## trigonal CdI2 (space group #164)
r2SCAN+rVV10 results
exfoliation energy per unit area: 12.6 meV Å⁻²
energy of exfoliation: 66 meV atom⁻¹
monolayer IP: 6.64 eV

## orthorhombic Ca2Ni (space group #62)
r2SCAN+rVV10 results
exfoliation energy per unit area: 60.6 meV Å⁻²
energy of exfoliation: 239 meV atom⁻¹
Fermi-level DOS of the isolated layer: 0.47 per eV per atom
work function W of the 2D sheet: 2.99 eV
M_tot (monolayer): 0.11 μB per formula unit

## monoclinic PbLa2I8 (space group #12)
r2SCAN+rVV10 results
exfoliation energy per unit area: 11.4 meV Å⁻²
energy of exfoliation: 66 meV atom⁻¹
monolayer IP: 6.15 eV

## monoclinic Bi2TeSeI2 (space group #6)
r2SCAN+rVV10 results
exfoliation energy per unit area: 13.7 meV Å⁻²
energy of exfoliation: 74 meV atom⁻¹
vacuum level difference between the two sides of the monolayer: 0.27 eV

## BiPS4 (space group P21/c)
r2SCAN+rVV10 results
exfoliation energy per unit area: 14.0 meV Å⁻²
energy of exfoliation: 50 meV atom⁻¹
monolayer IP: 6.78 eV
monolayer electron affinity: 4.38 eV

## monoclinic Cu(H2PO2)2 (space group #14)
r2SCAN+rVV10 results
exfoliation energy per unit area: 15.8 meV Å⁻²
energy of exfoliation: 23 meV atom⁻¹
monolayer IP: 5.57 eV
monolayer electron affinity: 3.68 eV
M_tot (monolayer): 1 μB per formula unit

## InICl2 (space group P-1)
r2SCAN+rVV10 results
exfoliation energy per unit area: 9.9 meV Å⁻²
energy of exfoliation: 48 meV atom⁻¹
exfoliation energy E_exf referenced to a more stable stacking sequence: 11.3 meV Å⁻²

## rhombohedral Ca2CuAl (space group #160)
r2SCAN+rVV10 results
exfoliation energy per unit area: 42.7 meV Å⁻²
energy of exfoliation: 170 meV atom⁻¹
Fermi-level DOS of the isolated layer: 0.55 per eV per atom
work function W of the 2D sheet: 2.76 eV
layer thickness d (between outermost atomic centres): 3.64 Å